Calculated properties

According to r2SCAN+rVV10, rhombohedral chromium sesquisulfide (No. 148) has an average volume per atom of 16.9 Å^3/atom.

According to DFT (r2SCAN), zincblende gallium arsenide has an ε$_∞$ (r2SCAN) of 11.63. As measured, it has an electronic permittivity of 10.9 (cubic).